First-principles data

DFT-r2SCAN predicts that a Ga atom (neighbours O at 1.82, 1.84, 2.05 and 2.07 Å; H at 1.68 Å; nearest metal Ga at 2.97 Å; 1.68 Å from the defect) at an O vacancy holding one H (charge -1; as H on metal; the missing O was bonded to 3 Ga; nearest metals Ga at 1.8 Å, Ga at 1.9 Å, Ga at 2.2 Å, Ga at 3.3 Å and Ga at 3.9 Å) in amorphous In-Ga mixed oxide with a molar In-to-Ga ratio of 1:5 (remark: not checked against measurements; a learned potential made the glass; metals trap two of the electrons, and in HSE06 such forms are almost never as stable as charge +1; without the cell's charged background, about 0.2 eV higher per unit of positive charge; with the core hole its sign may differ) has an initial-state Ga 1s binding energy relative to the average for gallium in the defect-free film of 0.23 eV and a Ga 1s binding energy shift without final-state effects, relative to the same atom in the absence of the defect of 0.60 eV.

r2SCAN ΔSCF on r2SCAN+rVV10 geometries gives a surface Ta atom (bonded to H and 5 N; 0.5 Å below the adsorbate-free surface's top heavy atom) beside reacted AsH3 (split into AsH2 (on Ta) and H (on Ta)) on clean, distorted cubic TaN(100) surface (θ = 0.65 nm⁻²) (remark: its lab check passed, but had no case like this; the thin slab distorts; the surface is metastable, as it has a lower form; the slab is probably too thin, so it may be 0.4 eV off; other products may be lower) a Ta 4f7/2 core-level shift with respect to the substrate line of -0.16 eV, a Ta 4f7/2 core-level shift excluding final-state screening, relative to the same line of the substrate of -0.32 eV and a Ta 4f7/2 final-state shift vs. the substrate line of 0.16 eV.

DFT-HSE06 predicts that a defect pair of a missing O atom and As replacing Ge in argutite (GeO2) (ground-state configuration in each charge state) (remark: not checked against measurements) has a minimum eigenvalue of the elastic dipole tensor P(q = -1), electron chemical potential at the VBM (positive for a defect that expands the host) of 8.6 eV, an elastic dipole P_mid (intermediate eigenvalue, positive for outward expansion of the crystal), charge -1, E_F = VBM of 10.5 eV and a P_max(q = -1, E_F = E_VBM), largest eigenvalue of the elastic dipole tensor (positive = expansion) of 12.0 eV.

HISS + transition-state theory with a kT/h prefactor predicts that a Si DB (back bonds: 2 Ge, 1 O) near the HfO2/SiO2/Si0.75Ge0.25(001) interface (Si0.75Ge0.25 pseudomorphic to Si) (0.4 Å into the Si0.75Ge0.25 from interface 4, the lower (001) face of Si0.75Ge0.25 against SiO2, total charge 0, reaction: Si• + HCl → Si-Cl + H) (remark: one path at one site in one model; the released atom ends up bonded, not free; not checked against measurements) has a log10 of the forward rate constant (s⁻¹) from the ZPE-corrected barrier at 125 °C of 1.4 and a log10 of the forward rate constant (s⁻¹) from the ZPE-corrected barrier at 400 °C of 6.3.

DD-r2SCAN gives C replacing Si in β-Si3N4 in P6_3/m (ground-state configuration in each charge state) (remark: not checked against measurements) a (0/+) CTL above the VBM of 1.01 eV, a pressure coefficient of the (+1/0) charge transition level with respect to the valence band edge of -40 meV/GPa and a pressure coefficient of the (+1/0) transition level relative to the conduction band, as depth below the CBM of 54 meV/GPa.

DFT-PBEsol gives W at the Ru(0001)/TiN(001) coincidence interface (one solute per 1.01 nm² of interface, lattice-matched at 16:11 surface cells with a 4.3° twist, mismatch strain of 3.1% and -0.2% taken up by TiN) (remark: the same calculation in r2SCAN missed its lab check; an idealized interface, with no sites tried inside the TiN) a change in ideal work of separation per segregant atom, Rice-Wang thermodynamic model, segregant on the TiN fracture surface (negative if embrittling) of 5.86 eV.

RPBE predicts that Si substituting for Al at the coincidence interface of Al-terminated θ-CuAl2(001) with TiN(001) (one solute per 0.72 nm² of interface, lattice-matched at 1:4 surface cells with a 0° twist, mismatch strain of 0.3% and 0.3% taken up by TiN) (remark: the same calculation in r2SCAN missed its lab check; an idealized interface, with no sites tried inside the TiN) has a change in ideal work of separation per segregant atom, Rice-Wang thermodynamic model, segregant on the TiN fracture surface (negative if embrittling) of 0.93 eV.

PBE0-D3(BJ)/SMD//B3LYP-D4 with no outer waters gives the aqueous conversion of [ZnF2(H2O)4] (octahedral, singlet) to [ZnF2(H2O)3] (trigonal bipyramidal, singlet) (balanced by liquid water) (remark: not checked against measurements) a standard-state Gibbs free energy change (25 °C) of -9.6 kJ/mol.

ωB97M-V/C-PCM//B3LYP-D4 gives W-O cleavage by aqueous acetic acid in a WO2(OH)-OWO2OH cluster representing WO3 (3 additional explicit H₂O, etchant at 1 mol L⁻¹, path starting with binding of the new group at the metal center) (remark: this method missed its lab check; includes the metal's uptake of water; the metal may hold too few waters; forms with a further bridge, which can be much lower, were left out) a reactant-complex free energy at 25 °C, referenced to the free reactants of -57.4 kJ/mol, a Gibbs free energy of the first transition state (W-O bond formation) relative to the separated reactants at 25 °C of -1.4 kJ/mol, a ΔG of the first intermediate (bond unbroken, new non-aqua ligand on the metal) vs. separated reactants at 25 °C of -50.4 kJ/mol, a Gibbs energy ΔG of transition state 2 (transfer of hydrogen) relative to the infinitely separated reactants at 25 °C of -35.3 kJ/mol, a G_rel of intermediate 2 after coordination of a new non-water ligand to the metal and before bond cleavage (25 °C, reference: separated reactants) of -35.8 kJ/mol and a relative free energy of the product complex (PC) at 25 °C, with the sum of the isolated reactants set to zero of -6.8 kJ/mol.

B2GP-PLYP-D3(BJ)//ωB97X-D3(BJ) predicts that the gas-phase dissociative electron attachment e⁻ + GeHEt3 → GeEt3 + H⁻ (remark: not checked against measurements) has an E_th (thermochemical, 0 K) of 3.04 eV.

HISS predicts that the O_3≡Ge• center near the Ge(001)/nitrided GeO2 interface (at a depth of 5.1 Å in amorphous GeO2 from interface 1) (remark: one site in one model; the same calculation in HSE06 missed its lab check) has an E(0/-1) − E_V, with E_V of Ge of 0.71 eV.

DFT-r2SCAN gives a single interstitial Al atom in a-Cu50Zr50 (relaxation started from the biggest holes in the network, averaged over sites) (remark: not checked against measurements; a learned potential made the glass; other atoms move most in some hops) an E_sol at the saddle point of the easiest hop, referenced to bulk Al of 0.44 eV.

DFT-HSE06 gives Ge replacing N in GaN (charge 0, spin 1/2, about C1 symmetry, nucleus: Ga with 3 N at 1.93 to 1.96 Å and 1 Ge at 2.26 Å, 2.26 Å from the atom with the most spin) a ⁶⁹Ga quadrupole coupling constant of 9.85 MHz, a quadrupolar asymmetry parameter η_Q of 0.21, a spin density integrated over the atom's Voronoi cell of 0.038 electrons, a site-projected net spin of s character (PAW sphere) of 0.002 electrons, an integrated p spin density inside the atomic PAW sphere of 0.018 electrons and an integrated d spin density inside the atomic PAW sphere of 0.008 electrons.

B3LYP-D4/C-PCM with no outer waters gives aqueous [Zn(C2H2N3)(H2O)5]⁺ (octahedral, singlet, ligand bound by 1 ring N; ligand, in any protonation state: 1,2,4-triazole) a maximum harmonic vibrational wavenumber of 3830 cm-1.

ωB97M-V without VV10//ωB97X-D3(BJ) gives gaseous VMe (name: methylvanadium) (remark: not checked against measurements) an electronic contribution to the mean static polarizability of 13.2 Å³.

DFT-PBEsol gives antipolar orthorhombic ZrO2 (space group Pbca) with substitutional molybdenum at 6.25% of cation sites and charge-compensating vacancies at 3.12% of cation sites (cell and ions relaxed to zero stress, single Zr29Mo2O64 SQS cell) (remark: not checked against measurements) a relative energy with respect to the ferroelectric Pca2_1 phase of -4.1 meV per formula unit.